Simulation summary

r²SCAN+rVV10 run on MoWTe₄ (space group Cmm2) finished: average Bader volume per W atom = 16.9 Å3, average Bader volume per Mo atom = 16.0 Å3, average Bader volume per Te atom = 31.2 Å3